Simulation summary

compound & symmetry & case & method & remark & result \\
\hline
Pb7S2Se5 & Immm & - & AM05 & doubtful: it includes the strain energy of another functional's geometry & energy of formation -0.51 eV per atom \\
Cu2FeSn & Amm2 & - & DFT (PBE) & - & energy of formation 0.10 eV per atom \\
GaBSb2 & R3m & - & PET-OMAD-S (machine-learned potential) & - & lowest optical phonon at the zone centre (negative if imaginary) 56.83 cm⁻¹ \\
TaCuAl10 & R-3 & - & DFT (PBEsol) & - & lattice constant a 4.981 Å; lattice constant c 26.34 Å; density 4.527 g/cm³; mean distance to the nearest neighbour 2.718 Å; shortest distance from Ta to its first shell of neighbours 2.768 Å; longest distance from Ta to its first shell of neighbours 2.876 Å \\
GeSSe & - & sheet & PW91 & without LO-TO splitting & top optical phonon 352 cm⁻¹ \\
Ba2LaNbO6 & C2/m & -2.4% biaxial strain in the (010) plane & DFT (PBEsol) & doubtful & mean electron mass 0.78 electron masses \\
SnSeTe & P6_3mc & at 1.5 GPa & vdW-DF-C09 & - & volume 27.5 Å³ per atom \\
Ge2Sn5C5 & P3m1 & - & DFT (PBE) & - & theoretical band gap 0.00 eV \\